Computed values

According to DFT-r2SCAN, the C40 VSi2(0001) / 7 atomic planes of Ta-terminated rock-salt TaN(111) / C40 VSi2(0001) junction (listed from the bottom up, matched at 3:7:3 surface cells, strained by up to 3.1%, each crystal's close-packed rows turned from the last one's by 18° then 18°) (remark: an idealized interface) has an areal net Bader charge density of the lower VSi2 slab of -2.8 e/nm², an areal Bader charge density of the TaN of 5.5 e/nm² and a net Bader charge per area of the upper VSi2 of -2.7 e/nm².